r²SCAN+U fit to orders predicts that MnNiAc2O6 (I4/m) has a spin-wave bandwidth from exchange constants fitted to magnetic orderings of 245 meV, a Curie–Weiss temperature ΘCW from exchange parameters fitted to magnetic orderings of 432 K and a magnon stiffness by total-energy mapping analysis of 158 meV Å².
r²SCAN+U fit to orders gives TcMnO3 (R3c) a spin-wave bandwidth from exchange constants fitted to magnetic orderings of 139 meV, a Curie–Weiss temperature ΘCW from exchange parameters fitted to magnetic orderings of -696 K, a spin-wave velocity vsw from exchange constants fitted to different magnetic orders of 11.2 km/s and a Néel temperature in the mean-field approximation from a fit to the energies of magnetic configurations of 657 K.
r²SCAN+U fit to orders gives Pd2Mn3F10 (P-42_1m) a spin-wave bandwidth from exchange constants fitted to magnetic orderings of 89 meV, a Curie–Weiss temperature ΘCW from exchange parameters fitted to magnetic orderings of -198 K, a spin-wave velocity vsw from exchange constants fitted to different magnetic orders of 5.9 km/s and a Néel temperature in the mean-field approximation from a fit to the energies of magnetic configurations of 311 K.
r²SCAN+rVV10 fit to orders gives CrAt3 (R-3) a spin-wave bandwidth from exchange constants fitted to magnetic orderings of 45 meV, a Curie–Weiss temperature ΘCW from exchange parameters fitted to magnetic orderings of 169 K and a magnon stiffness by total-energy mapping analysis of 148 meV Å².
r²SCAN+U fit to orders gives Ni2AgRbF6 (Fm-3m) a spin-wave bandwidth from exchange constants fitted to magnetic orderings of 68 meV, a Curie–Weiss temperature ΘCW from exchange parameters fitted to magnetic orderings of -283 K, a spin-wave velocity vsw from exchange constants fitted to different magnetic orders of 23.9 km/s and a Néel temperature in the mean-field approximation from a fit to the energies of magnetic configurations of 264 K.
r²SCAN fit to orders predicts that Cr2BaTe4 (P2_1/m) has a spin-wave bandwidth from exchange constants fitted to magnetic orderings of 97 meV and a Curie–Weiss temperature ΘCW from exchange parameters fitted to magnetic orderings of 365 K.
r²SCAN+U fit to orders gives VKCl2F2 (P4/mbm) a spin-wave bandwidth from exchange constants fitted to magnetic orderings of 6 meV, a Curie–Weiss temperature ΘCW from exchange parameters fitted to magnetic orderings of -4 K, a spin-wave velocity vsw from exchange constants fitted to different magnetic orders of 1.9 km/s and a Néel temperature in the mean-field approximation from a fit to the energies of magnetic configurations of 16 K.
r²SCAN+rVV10 fit to orders gives double perovskite OsCrSr2O6 (R-3) (transition: Curie) a spin-wave bandwidth from exchange constants fitted to magnetic orderings of 206 meV.
r²SCAN fit to orders gives CrKBr3 (Pnma) a spin-wave bandwidth from exchange constants fitted to magnetic orderings of 89 meV, a Curie–Weiss temperature ΘCW from exchange parameters fitted to magnetic orderings of 346 K and a magnon stiffness by total-energy mapping analysis of 185 meV Å².
r²SCAN+U+rVV10 fit to orders gives MnNiRb2Cl6 (P4/mmm) a spin-wave bandwidth from exchange constants fitted to magnetic orderings of 107 meV, a Curie–Weiss temperature ΘCW from exchange parameters fitted to magnetic orderings of -265 K and a spin-wave velocity vsw from exchange constants fitted to different magnetic orders of 13.3 km/s.
r²SCAN+U fit to orders gives CrPdLiF6 (P-31c) a spin-wave bandwidth from exchange constants fitted to magnetic orderings of 45 meV, a Curie–Weiss temperature ΘCW from exchange parameters fitted to magnetic orderings of -173 K and a magnon stiffness by total-energy mapping analysis of 323 meV Å².
r²SCAN+rVV10 fit to orders predicts that NiRbBr3 (Pm-3m) has a spin-wave bandwidth from exchange constants fitted to magnetic orderings of 229 meV, a Curie–Weiss temperature ΘCW from exchange parameters fitted to magnetic orderings of -1167 K and a spin-wave velocity vsw from exchange constants fitted to different magnetic orders of 101.0 km/s. Experimentally, NiRbBr3 (P63/mmc) has a Curie-Weiss temperature of -156 K.
r²SCAN+U fit to orders predicts that FeCoF6 (P-1) has a spin-wave bandwidth from exchange constants fitted to magnetic orderings of 101 meV, a Curie–Weiss temperature ΘCW from exchange parameters fitted to magnetic orderings of -745 K, a spin-wave velocity vsw from exchange constants fitted to different magnetic orders of 27.9 km/s and a Néel temperature in the mean-field approximation from a fit to the energies of magnetic configurations of 730 K.
r²SCAN+U fit to orders predicts that FeBa2O4 (Cmce) has a spin-wave bandwidth from exchange constants fitted to magnetic orderings of 114 meV and a Curie–Weiss temperature ΘCW from exchange parameters fitted to magnetic orderings of 354 K.
r²SCAN+U+rVV10 fit to orders gives CsMnCl3 (Pm-3m) a spin-wave bandwidth from exchange constants fitted to magnetic orderings of 13 meV, a Curie–Weiss temperature ΘCW from exchange parameters fitted to magnetic orderings of -153 K and a spin-wave velocity vsw from exchange constants fitted to different magnetic orders of 5.6 km/s. When CsMnCl3 (trigonal, R-3m) is measured, the Curie-Weiss temperature is -145 K.
r²SCAN+rVV10 fit to orders gives MnS (P63/mmc) a spin-wave bandwidth from exchange constants fitted to magnetic orderings of 92 meV, a Curie–Weiss temperature ΘCW from exchange parameters fitted to magnetic orderings of -1260 K and a spin-wave velocity vsw from exchange constants fitted to different magnetic orders of 41.5 km/s. Experimentally, MnS (Fm-3m) has a Curie-Weiss temperature of -528 K (fcc lattice of Mn ions).
r²SCAN+U+rVV10 fit to orders predicts that V3TeBr7 (P1) has a spin-wave bandwidth from exchange constants fitted to magnetic orderings of 78 meV and a Curie–Weiss temperature ΘCW from exchange parameters fitted to magnetic orderings of 172 K.